DFT results

According to r2SCAN, a Ga atom (with a share of the trapped electrons; neighbours O at 1.85, 1.92 and 1.94 Å; nearest metal Ga at 2.47 Å; 3.11 Å from the defect) at interstitial H (charge -1; as a hydroxyl; nearest metals Ga at 2.6 Å, In at 2.7 Å, Ga at 2.8 Å, Ga at 3.1 Å and Ga at 3.2 Å) in amorphous In-Ga-O with In:Ga = 1:5 (remark: a learned potential made the glass; metals trap two of the electrons, and in HSE06 such forms are almost never as stable as charge +1; includes a lasting rearrangement of the glass) has a change in atomic-sphere s occupancy Δn_s (same atom, with the defect minus without) of 0.10.

At the r2SCAN level, an In atom (with a share of the trapped electrons; neighbours O at 2.19, 2.22, 2.26, 2.29 and 2.64 Å; nearest metal Ga at 2.66 Å; 1.75 Å from the defect) at an O vacancy (charge 0; the missing O was bonded to 1 In and 2 Ga; nearest metals In at 1.8 Å, Ga at 1.8 Å, Ga at 2.7 Å, Ga at 3.0 Å and In at 3.6 Å) in amorphous In-Ga-O with In:Ga = 2:1 (remark: a learned potential made the glass; the structure isn't a minimum in HSE06; it may ionize in a larger cell) shows a change in atomic-sphere s occupancy Δn_s (same atom, with the defect minus without) of 0.16.